{"compound": "elementary step N₂H₄* + F* → NH₂NH* + HF* on Ru(0001)", "method": "harmonic transition-state theory on optB88-vdW//rev-vdW-DF2", "remark": "the same calculation in rev-vdW-DF2 missed its lab check on barriers; a lower minimum lies just before the saddle", "log10 of the forward rate constant in s⁻¹ (200 °C, per site at unit coverages)": 9.4, "log10 of the forward rate constant in s⁻¹ (300 °C, per site at unit coverages)": 10.1, "log10 of the forward rate constant in s⁻¹ (400 °C, per site at unit coverages)": 10.6}
{"compound": "elementary step MoF₆* + H* → MoF₅* + HF* on Mo(111)", "method": "harmonic transition-state theory on optB88-vdW//rev-vdW-DF2", "remark": "the same calculation in rev-vdW-DF2 missed its lab check on barriers; only an estimate, as no saddle converged; further bonds break past the saddle", "log10 of the forward rate constant in s⁻¹ (200 °C, per site at unit coverages)": 8.5, "log10 of the forward rate constant in s⁻¹ (300 °C, per site at unit coverages)": 8.9, "log10 of the forward rate constant in s⁻¹ (400 °C, per site at unit coverages)": 9.3, "log10 of the backward rate constant in s⁻¹ (300 °C, per site at unit coverages)": 5.8}